Calculated properties

According to GGA-PBEsol, Sc4TiO4Se4 (C2/m) has an elastic Debye temperature of 389.4 K.
According to MACE-MPA-0 (machine-learned potential), HfTaGe (Pnma) has an elastic Debye temperature of 333.2 K.